DFT results

Ag2 Ge1 Hg1 S1 Se2 Te1 (P1, #1) | r2SCANh (remark: doubtful: it includes the strain energy of another functional's geometry) | mixing energy relative to Ag2HgGeS2Se2 and Ag2HgGeTe2Se2 in the C2 structure: 6.522 meV atom⁻¹